Simulation summary

β-phase ZrF₄(100), ligand transfer F* + GeCl4 → Cl* + GeFCl3, which hands Cl to a top Zr atom (originally bonded to 6 F), in-plane supercell area: 1.54 nm2 by HSE06-D3(BJ)//r2SCAN+rVV10 (remark: r2SCAN+rVV10 missed its lab check on barriers) -> intrinsic activation energy (relative to the adsorbed reactant) 0.74 eV, ETS − E_separated reactants 0.16 eV, energy barrier of the back reaction from the adsorbed products 0.43 eV, Ea,overall (largest rise from any state to a later one, incl. desorption) 0.93 eV
amorphous InGaZnO4, In atom (with a share of the trapped electrons; neighbours O at 2.14, 2.20, 2.30 and 2.36 Å; nearest metal In at 2.93 Å; 2.85 Å from the defect) at interstitial H (charge -1; as a hydroxyl; nearest metals Ga at 2.5 Å, In at 2.7 Å, In at 2.9 Å, In at 2.9 Å and Zn at 3.0 Å) by r2SCAN (remark: not checked against measurements; a learned potential made the glass; it may ionize in a larger cell; metals trap two of the electrons, and in HSE06 such forms are almost never as stable as charge +1; includes a lasting rearrangement of the glass; without the cell's charged background, about 0.2 eV higher per unit of positive charge; with the core hole its sign may differ) -> initial-state contribution to the In 1s binding energy shift from the average over In atoms in the defect-free film 0.26 eV, change in the atom's initial-state In 1s binding energy on introducing the defect 0.16 eV
H-passivated GaN(0001), except at the reaction site, reaction OH* + H* → H2O(g) (recombinative desorption) at two neighbouring top atoms (Ga-OH and Ga-H), θ_H = 0.75 ML, cell area 1.05 nm² by r2SCAN+rVV10 (remark: this method missed its lab check on barriers) -> energy barrier 1.65 eV, reverse barrier height with respect to the products in their adsorbed state 0.05 eV, Ea,overall incl. desorption (largest energy increase from any state to a later one) 2.84 eV
monoclinic HfO₂(1̄11) fluorinated to 18.3 F atoms/nm², In atom (in C2H6In; bonded to 2 C, and to 2 F of the surface) of reacted InMe3 (split into C2H6In (on F) and CH3 (on Hf)), coverage 0.76 × 10¹⁴ cm⁻² by r2SCAN on r2SCAN+rVV10 geometries (remark: the surface is metastable, as it has a lower form; other products may be lower) -> ground-state q_Bader(In) 1.41 e, atoms-in-molecules (AIM) charge on In with the core vacancy present and its charge counted 1.84 e, increase in the adsorbate's Bader electron population with the core hole (an overestimate of the charge transfer) 0.15
gas-phase dissociative electron attachment e⁻ + Rh(Me-amd)(CO)2 → Rh(CO)2⁻ + Me-amd, Me-amd: N,N'-dimethylacetamidinato by r2SCAN-D4//ωB97X-D3(BJ) (remark: not checked against measurements) -> thermochemical threshold Eth(0 K) 1.59 eV
pair of neutral La and Tl atoms in vacuum, lowest-energy electronic solution found, head-on encounter, energy as ECM by scalar-relativistic r2SCAN (remark: not checked against measurements; r2SCAN's free La atom has a configuration that isn't the lowest in CCSD(T); lacks spin-orbit coupling, which matters here) -> r_min(E = 1 eV) 2.344 Å, r_min(E = 3 eV) 2.186 Å, r_min(E = 10 eV) 1.922 Å, r_min(E = 30 eV) 1.636 Å, r_min(E = 100 eV) 1.312 Å
polar orthorhombic (Pca21) Hf₀.₅Zr₀.₅O₂ with In on 18.8% of the cation sites and compensating vacancies on 4.69% of the O sites, zero pressure, one Hf₁₃Zr₁₃In₆O₆₁ SQS by r2SCAN+rVV10 (remark: the polar phase is strongly distorted; a more distorted form of the stress-free polar phase is lower) -> cell volume divided by the number of cation sites 33.68 Å3, average anion off-centering along the polar direction, relative to the fluorite sites 0.227 Å
RuCpEt(CO)2 adsorbed on Co(0001), with a full layer of H in fcc hollows, molecular adsorption, coverage 1.19 nm⁻² by r2SCAN+rVV10 -> Bader charge on the adsorbate (net, positive for electron loss) -0.02 e, Δφ upon adsorption -0.08 eV, size of the Hirshfeld-partitioned spin moment on the adsorbed species 0.00 Bohr magnetons
substitutional Mg at the Nb site 3.3 Å below the Si-terminated NbSi₂(101̄2) surface by BEEF-vdW on rescaled rev-vdW-DF2 geometries (remark: the same calculation in rev-vdW-DF2 missed its lab check on pure metals) -> substitution energy E_sub (Mg on the Nb site, elemental solid reference states) 2.63 eV, impurity segregation energy, E(this site) − E(same site type 4.1 Å deep) -0.34 eV
Cl interstitial defect in amorphous Ga₂O₃, mean over sites, Fermi level at the conduction band minimum, against ½Cl₂ by r2SCAN (remark: a learned potential made the glass; not checked against measurements) -> energy required to form the defect in charge state -1 -1.20 eV
hydroxylated m-ZrO₂(1̄11) with 4.5 × 10¹⁴ bridging OH/cm², reaction O-H* + Mo(MeCp)(CO)2(NO) → O-Mo(CO)2(NO)* + MeCpH (Mo(MeCp)(CO)2(NO) = dicarbonyl(methylcyclopentadienyl)(nitrosyl)molybdenum), 1.33 nm² periodic slab model by HSE06-D3(BJ)//r2SCAN+rVV10 (remark: not checked against measurements) -> reaction energy from the separated reactants to the adsorbed products -0.29 eV, ΔE, separated reactants → separated products 0.14 eV, energy of desorption of the volatile product 0.44 eV
adsorbate-free Si(100)-p(2×2), buckled dimers, etch step (*Si)2(*SiF)SiF → (*Si)2SiF2 + *Si (F moving from its neighbour; once the site has reacted with 1 F2), in-plane supercell area: 1.18 nm2 by RPBE//r2SCAN+rVV10 (remark: not checked against measurements; other bonds change too) -> reaction energy (to the product, at the best site found) 1.49 eV
CHCHCHCCH* dissociation to CHCHCCH* and CH* on the mixed Ni/Si termination of NiSi(010) (b < a < c setting) by rev-vdW-DF2 (remark: this method missed its lab check) -> activation barrier relative to the adsorbed reactant 1.39 eV
vacancy of As beside a vacancy of As in free-standing monolayer arsenene (buckled honeycomb) by r2SCAN+rVV10 + SOC (remark: a lower state was found; such values missed their lab check) -> charge-state transition level (0/−) referenced to the VBM 1.54 eV, charge-state transition level (0/−) under the CBM 0.25 eV, vacuum-referenced (0/-1) charge transition level -4.00 eV
amorphous HfO2 on amorphous InGa3Zn2O8, model's 49 O atoms bonded to three Hf in the amorphous HfO2 in a stack by PBEsol on HSE06 geometries (remark: atoms' shifts narrowly missed their lab check; one small model of the interface; includes this model's interface dipole) -> ⟨ΔEB⟩ of O 1s (initial state, zero at the mean line inside the amorphous InGa₃Zn₂O₈) -0.77 eV, lower end of the range of initial-state O 1s binding energy shifts from the average line inside the amorphous InGa₃Zn₂O₈ -1.20 eV, highest initial-state O 1s CLS from the average line in the interior of the amorphous InGa₃Zn₂O₈ -0.40 eV
water-induced Si–Cl bond scission in the SiH(SiH₃)₂–Cl cluster model of post-halogen-etch Si in aqueous media, associative pathway in pure water, 3 extra explicit H2O by ωB97M-V/SMD//B3LYP-D4 (remark: this method missed its lab check; rough, as its top isn't a saddle) -> maximum Gibbs energy rise from the reactants or any minimum to a later transition state at 25 °C 27.4 kJ/mol, log10 of the Eyring rate constant per bond (s⁻¹) in pure water at 25 °C 8.0